| Formula | Case | Functional | Remark | Result |
|---|---|---|---|---|
| amorphous In-Ga-Zn oxide (In:Ga:Zn = 3:2:1) | In atom (bonded to 6 O at 2.07 to 2.26 Å), defect-free, quenched sample 8 | HSE06 on r2SCAN geometries | such values missed their lab check, which had only other elements; a learned potential made the glass | quadrupole coupling C_Q of ¹¹⁵In 155 MHz |
| initially bare TiN(100), then modified (N replaced by 2 O: 8.4 per nm²) | recoil ejection of Ti from the surface, kick along the outward normal to the Ti atom, which has 4 Ti-O bonds to the surface and lies 0.61 Å below the highest atom, 0.71 nm² cell at 0 K, one trajectory after a recoil of 15.6 eV | r2SCAN molecular dynamics | - | kinetic energy of the Ti along the normal (at 6.96 fs) 13.65 eV; kinetic energy of the Ti along the normal (at 14.36 fs) 12.52 eV; kinetic energy of the Ti along the normal (at 20.84 fs) 10.87 eV; kinetic energy of the Ti along the normal (at 29.42 fs) 8.26 eV; kinetic energy of the Ti along the normal (at 39.54 fs) 5.63 eV; kinetic energy of the Ti along the normal (at 49.66 fs) 4.03 eV |
| scission of surface-bound Ir(CO)3 into surface-bound Ir(CO)2 and CO on Ir(100) | - | rev-vdW-DF2 | this method missed its lab check | activation barrier from the adsorbed reactant 0.15 eV |
| corundum (Al2O3) | point defect S_{O}, charge state +1, total spin 1/2, approximate point group C2 | HSE06 | this charge is never the stable one | net spin on all the Al atoms 0.03 electrons; net spin on all the O atoms 0.33 electrons; net spin on all the S atoms 0.64 electrons |
| parallel bilayer of CdI2-type ZnCl2 on GaS in AbbA AbC stacking | stacking sequence read from the bottom up, capital letters denote anions, lattice-matched by strain | HSE06-D3(BJ) on r2SCAN+rVV10 geometries | not checked against measurements | electrostatic potential step (vacuum above minus below) 29.3 mV |
| InN | point defect Si_{In}, charge state +1, free-carrier scattering neglected, defect concentration 1 × 10²⁰ cm⁻³, T = 300 K, RTA | HSE06 (partly with r2SCAN force constants) + T-matrix and Boltzmann transport | the same calculation in r2SCAN missed its lab check on dopants that give free carriers; the defect's scattering is probably a little low | phonon frequency (below which 50% of the heat is carried) 1.6 THz; phonon mean free path (below which 50% of the heat is carried) 490 nm |
| bare monoclinic HfO2(-111) slab | one impact of a neutral 25 eV Ar atom, θ = 0°, aim point 0.1 Å from the topmost Hf atom, impact parameters 1.69 Å to O at the top and 0.10 Å to Hf at 0.9 Å below the top, T = 0 K | r2SCAN molecular dynamics | not checked against measurements; the total energy wasn't well conserved; one trajectory, not a mean | kinetic energy of the reflected Ar 11.40 eV; share of its energy that the reflected Ar keeps 45.6 % |
| AlN(10-10), with one OH on each top Al and one H on each top N | F atom (in F5W; bonded to W; one of 5 alike) of the adsorbed product of the step O-H* + WF6 → O-WF5* + HF, coverage 1.08 per nm² | r2SCAN ΔSCF on r2SCAN+rVV10 geometries | its lab check passed, but had no case like this; the surface is metastable, as it has a lower form; the product may have lower forms | core-level F 1s binding energy (from the vacuum level of the adsorbate-free surface, calibrated to one measured line) 690.93 eV |